Sc2RhPt [P4/mmm] by DFT-r2SCAN -> wavelength of the reflectance dip 420 nm, reflectance at the dip 26 %
Sc4Hf3NbN8 [R-3m] by DFT-r2SCAN -> wavelength of the reflectance dip 460 nm, reflectance at the dip 8 %
Ti2MnCoIr2Ga2 [P-4m2] by DFT-r2SCAN -> wavelength of the reflectance dip 620 nm, reflectance at the dip 44 %
Sc3CSb [Pm-3m] by DFT-r2SCAN -> wavelength of the reflectance dip 480 nm, reflectance at the dip 30 %